Calculated properties

1. GaN, Ir atom occupying a Ga lattice site (Ir_Ga), charge +1, spin 1/2, about Cs symmetry, nucleus: Ga with 4 N at 1.94 to 1.98 Å, 3.26 Å from the atom with the most spin, mean of 2 alike: PBEsol on HSE06 geometries e²qQ/h for ⁶⁹Ga 10.9 MHz, atomic spin population (Voronoi partitioning) 0.007 electrons